Computed values

ordered HfS1.25Se0.75 [Cm, monoclinic], atomically thin sheet, 1L | vdW-DF-cx | calculated E_g^dir 0.948 eV
Sb2SeTe2, As_Te (6-fold site) in a sheet, 7.14% As doping | GGA-PBEsol (remark: doubtful) | E_vac − E_F 5.36 eV
Ni2Pd3PtSi3(010) surface [Amm2, orthorhombic], t_film = 5.3 Å | PET-OMat-S (machine-learned potential) | surface formation energy 1.75 J m-2
Ru3Re(0001) surface [P6_3/mmc, hexagonal], t_film = 4.3 Å | GGA-PBEsol | ⟨d_NN⟩ 2.498 Å | height difference between the highest and lowest nuclei in the film 1.990 Å | smallest interatomic separation 2.498 Å
NiRuGe2 [Pmn2_1, orthorhombic] | SevenNet-l3i5 (machine-learned potential) | volume per atom 14.5 Å^3/atom
β-GaInO3(100) surface, t_film = 6.4 Å | GGA-PBEsol | electron affinity (EA) 4.87 eV
lautite (CuAsS) [Pnma], neutral As interstitial, 24-atom cell | r²SCAN | maximum atomic displacement in the host lattice 0.783 Å
SnCs2I6 double perovskite(111) surface, t_film = 7.0 Å | r²SCAN | calculated E_g^dir 0.974 eV
AuPd(11-20) surface [R-3m, rhombohedral], t_film = 5.6 Å | PET-OMAD-S (machine-learned potential) | surface formation energy 1.60 J m-2
Rb2ZnNiCl6 [P-3m1] | GGA-PBEsol | E_f -1.37 eV atom⁻¹
MoNbSe4 [P-6m2, hexagonal], neutral Vac_Se (next to 3 Nb), 24-atom supercell | GGA-PBEsol | mean density of states in a window of roughly ±0.4 eV centred on E_F 0.264 states/eV per atom
ordered Sr0.5Ca0.5F2(11-20) surface [R-3m, rhombohedral], t_film = 7.9 Å | PET-MAD-S 1.6 (machine-learned potential) | surface formation energy 0.64 J m-2
TaYCl8 [P2, monoclinic] | PET-OMat-S+D3(BJ) (machine-learned potential) | bulk modulus 11 GPa
Hf2TiSi3C6 [P31m] | TPSS | calculated band gap 1.08 eV
NiBi2 [C2/m] | GGA-PBE | bulk modulus 47 GPa
ordered Ge0.5Sn0.5C [R3m, rhombohedral] | GGA-PBEsol (remark: doubtful: it includes the strain energy of another functional's geometry) | E_f 0.74 eV atom⁻¹
HfSeTe [P3m1, trigonal], atomically thin sheet, 1L | LDA | cleaving energy 0.24 J m-2
Ca6As2Cl3Br3 [P-4m2, tetragonal], S_Cl (site 2 of 2), 1 out of 6 | GGA-PBEsol | unit-cell edge length a 5.761 Å | c lattice constant 11.59 Å | average distance from the dopant site to its 4 nearest neighbors 2.783 Å | volumetric strain based on volume per atom -0.298 %
Ge2Sc2SeTe4(010) surface [Cm, monoclinic], t_film = 11.5 Å | WC | electron affinity (EA) 3.81 eV
chalcopyrite AlCuSe2 [I-42d, tetragonal], Si_Al, 1 out of 8 | GGA-PBEsol (remark: doubtful: it includes the strain energy of another functional's geometry) | ΔE_sub 2.35 eV
zinc-blende Si0.5Ge0.5(110) surface, film thickness: 5.9 Å, termination: H | GLLB-SC | calculated band gap 2.34 eV [experimental value: Si0.5Ge0.5 (alloy, amorphous): optical gap 1.45 eV (film, hydrogenated a-Si,Ge:H, about 50 at.% Ge, glow discharge, Tauc plot)]
Zn3CdMgO5 [Cm, monoclinic] | GGA-PBE | E_mix (ref. Mg2Zn3O5 and Cd2Zn3O5, both Imm2) -1.067 meV per atom
ordered Ga0.25Al0.75As(010) surface [Cm, monoclinic], t_film = 6.0 Å | r²SCAN | IP 5.66 eV
WCu2S4, As_S in a sheet, 6.25% As doping | GGA-PBEsol (remark: doubtful) | electron affinity (EA) 5.32 eV